Within r2SCAN+D3(BJ)-ATM, the Mo(V) defect (site 2 of 3) in V3Ba2O9 (space group P21) (sublattice concentration 1/6) is found to have a calculated maximum gap around the Fermi energy of 1.730 eV and a calculated HOMO-LUMO gap of 0.000 eV.

A neutral Sr vacancy in BaSrPdAg (space group F-43m) (32-atom cell) was studied in r²SCAN, where its average outward movement of the atoms coordinating the defect site equals 0.248 Å and its maximum host-atom displacement Δr_max equals 0.276 Å.

Ni3RhAg2Cu6 (space group I4mm) was studied in GGA-PBEsol, where its net spin moment equals 0.1 Bohr magnetons per atom.

A 2D sheet of ordered W0.5Mo0.5S2 (space group Cmm2) (3-layer slab) was studied in BEEF-vdW, where its IP equals 5.6 eV.

The (0001) surface of BiAs3 (space group R-3m) (3.7 Å thick film) was studied in DFT-LDA, where its CBM depth below vacuum equals 4.6 eV.

Within DFT-LDA, a 2D sheet of RhBr3 (space group C2/m) (2-layer slab) is found to have a CBM depth below vacuum of 4.8 eV.

Within BLYP, the (10-10) surface of Ir2Cr (space group P-62m) (6.2 Å thick film) is found to have a net spin moment of 0.5 Bohr magnetons per atom.

AlB2N2P (space group P3m1) was studied in r2SCAN+rVV10, where its cell length a equals 2.659 Å and its unit-cell parameter c equals 20.33 Å.

Within r²SCAN, PtZrSi (space group P-62m) is found to have a cell length a of 6.589 Å, a unit-cell parameter c of 3.931 Å, a theoretical density of 10.60 g/cc, a mean NN distance of 2.576 Å and a shortest interatomic distance of 2.483 Å.

The neutral v(Rh) defect in CoRh2Mo (space group I4/mmm) (supercell size: 32 atoms) was studied in BEEF-vdW, where its DOS near EF (about ±0.4 eV) equals 1.032 states/eV per atom, its spin polarization ratio near the Fermi energy equals -24.51 %, its M_tot per cell equals 12.97 μB and its max. atomic spin moment ms equals 1.455 μB.

The neutral Mn(Sb) defect in MnSb2O6 (space group P-31m) (supercell size: 27 atoms) was studied in r2SCAN+rVV10, where its M_tot per cell equals 17 μB and its max. atomic spin moment ms equals 4.375 μB.

Y3GaAl3N7 (space group Cm) was studied in HSE, where its atomic volume equals 13 Å³/atom.

The (100) surface of ThZn4 (space group I4/mmm) (6.3 Å film) was studied in r²SCAN, where its mean NN distance equals 2.622 Å, its slab thickness between the outermost nuclei equals 4.288 Å and its shortest interatomic distance equals 2.389 Å.

Within TASK, the Sr(Y) defect (site 2 of 2) in h-InYO3 (sublattice concentration 1/6) is found to have a M_tot per cell of 1 μB and a max. atomic spin moment ms of 0.099 μB.

The Zn(Pd) defect (site 2 of 3) in Pd5Hf3 (space group P4/mmm) (sublattice concentration 1/20) was studied in GGA-PBEsol, where its DOS near EF (about ±0.4 eV) equals 0.538 states/eV per atom.

Within MACE-MPA-0+D3(BJ) (machine-learned potential), the neutral v(O) defect (site 4 of 4) in Zn6CdO7 (space group Imm2) (pure-element reservoirs, 28-atom supercell) is found to have a formation energy of 3.3 eV.